First-principles data

At the r2SCAN+rVV10 level, C3H11AlOSi (space group C2/c, No. 15) shows a field gradient Vzz (O) of -5.43 ×10²¹ V/m², a field gradient's asymmetry (O) of 0.87, a quadrupole coupling size (O) of 3.36 MHz and a highest NQR line (O) of 0.909 MHz.
At the DFT (r2SCAN) level, antiperovskite BrLi3O shows an electron effective mass of 0.42 m_e.
At the DFT (r2SCAN) level, Cs2(O2)F6 (space group P1) shows a mean Bader charge (Cs) of 0.94 e, a mean Bader charge (O) of 0.27 e and a mean Bader charge (F) of -0.40 e.
According to r2SCAN+U shifted to the HSE06 gap, Ba2Fe3LaO8 (space group P4/mmm, No. 123) has a refractive index at long wavelengths of 2.18, an electronic permittivity of 4.73, a refractive index at 589 nm of 2.27, a birefringence at long wavelengths of 0.020, a birefringence at 589 nm of 0.025 and an onset of direct absorption at 1 per μm of 3.10 eV.